Task: estimate the r2SCAN result for ordered Ge0.25Si0.75C (P-4m2, tetragonal) (+1.5% uniaxial strain along [001]).
Answer: min. optical phonon freq. at Γ (imag. as negative) 212.6 1/cm, mean clamped-ion dielectric constant 6.801 and mean long-wavelength refractive index 2.608

Q: What does LDA give for Al3NiRu2 (P-3m1, trigonal)?
A: The min. optical phonon freq. at Γ (imag. as negative) is 189.0 1/cm.

Task: estimate the PBEsol result for ordered Mg0.5Zn0.5O (Cmmm, orthorhombic) (+1.5% biaxial strain in the (001) plane).
Answer: min. optical phonon freq. at Γ (imag. as negative) 71.27 1/cm, lattice thermal conductivity at 300 K, averaged over x, y and z 27.17 W m-1 K-1 and isotropic average of the lattice thermal conductivity tensor at 300 K in the absence of isotopic disorder 28.73 W m-1 K-1

Q: What does PET-MAD-S 1.6 (machine-learned potential) give for Ru2LaGeP (I4mm, tetragonal)?
A: The min. optical phonon freq. at Γ (imag. as negative) is 88.56 1/cm.

Q: What does r2SCAN give for SnCoMn2 (F-43m, cubic) (+2% biaxial strain in the (111) plane, other dimensions held)?
A: The min. optical phonon freq. at Γ (imag. as negative) is 118.3 1/cm.

Task: estimate the HSE06 result for YPd2Al (P63/mmc) (at 12 GPa).
Answer: min. optical phonon freq. at Γ (imag. as negative) 85.21 1/cm

Task: estimate the PBEsol result for BeMgGe2As4 (I-4, tetragonal).
Answer: min. optical phonon freq. at Γ (imag. as negative) 74.03 1/cm

Q: What does r2SCAN give for HgCdZn2S3Se (Pm, monoclinic) (+2.4% biaxial strain in the (001) plane, other dimensions held)?
A: The min. optical phonon freq. at Γ (imag. as negative) is 31.11 1/cm.

Q: What does PET-OMat-S (machine-learned potential) give for WTaTiC3 (P-6)?
A: The min. optical phonon freq. at Γ (imag. as negative) is 109.7 1/cm.

Q: What does r2SCAN give for HfBa6O8 (Fm-3m, cubic)?
A: The min. optical phonon freq. at Γ (imag. as negative) is 25.44 1/cm.

Q: What does HSE06 give for Ti2YGe2 (I4/mmm, tetragonal)?
A: The min. optical phonon freq. at Γ (imag. as negative) is 141.8 1/cm.

Q: What does rVV10 give for GaSBr (Pmn2_1, orthorhombic)?
A: The min. optical phonon freq. at Γ (imag. as negative) is 43.85 1/cm.

Q: What does PET-OMat-S (machine-learned potential) give for MgKRbCl4 (I4mm, tetragonal)?
A: The min. optical phonon freq. at Γ (imag. as negative) is 51.05 1/cm.

Q: What does HSE06 give for CsZn4P2As (P4/mmm) (on the lattice of CsCd4P2As)?
A: The min. optical phonon freq. at Γ (imag. as negative) is -28.65 1/cm.

Task: estimate the HSE06 result for Zn4Hg2S3Se3 (P3m1, trigonal) (+2% uniaxial strain along [0001]).
Answer: min. optical phonon freq. at Γ (imag. as negative) 24.22 1/cm

Q: What does HSE06 give for aluminum vanadate (F-43m, cubic)?
A: The min. optical phonon freq. at Γ (imag. as negative) is 24.62 1/cm.

Task: estimate the PBEsol result for OsZrSi (P-62m, hexagonal).
Answer: min. optical phonon freq. at Γ (imag. as negative) 98.02 1/cm

Q: What does PBEsol give for HgLiRbF6 (P312, trigonal) (on the lattice of KLiHgF6)?
A: The min. optical phonon freq. at Γ (imag. as negative) is -96.49 1/cm.

Task: estimate the MACE-MPA-0 (machine-learned potential) result for Zn2RuLa3 (P4/mmm, tetragonal) (-2.4% biaxial strain in the (001) plane).
Answer: min. optical phonon freq. at Γ (imag. as negative) 31.78 1/cm

Q: What does r2SCAN give for Zn2Cu4Y (I4/mmm, tetragonal)?
A: The min. optical phonon freq. at Γ (imag. as negative) is 101.8 1/cm.

Task: estimate the PET-OMat-S (machine-learned potential) result for Zn2Cu3Mo (P4/mmm, tetragonal).
Answer: min. optical phonon freq. at Γ (imag. as negative) 80.78 1/cm

Q: What does CHGNet 0.3.0+D3(BJ) (machine-learned potential) give for CdCa2SO6 (R-3, rhombohedral)?
A: The min. optical phonon freq. at Γ (imag. as negative) is 111.7 1/cm.

Q: What does r2SCAN give for RhNa2 (Fm-3m, cubic) (at 1 GPa)?
A: The min. optical phonon freq. at Γ (imag. as negative) is 155.6 1/cm.

Q: What does MACE-MPA-0 (machine-learned potential) give for Cd2Sn2SSe3 (R3m, rhombohedral)?
A: The min. optical phonon freq. at Γ (imag. as negative) is 29.33 1/cm.